HCOOH* → CHOH* + O* on ethylbenzene-precovered Mo(110) (1.7 molecules/nm²), 1.75 nm² cell, PhEt: ethylbenzene
functional: harmonic transition-state theory on r2SCAN+rVV10//rev-vdW-DF2
remark: the same calculation in rev-vdW-DF2 missed its lab check on clean surfaces' barriers; the search may have missed a lower arrangement of the layer; any barrier to entering the layer is left out
common logarithm of the reaction probability per surface collision from the gas phase at 300 °C, layer blocking not included: 0.0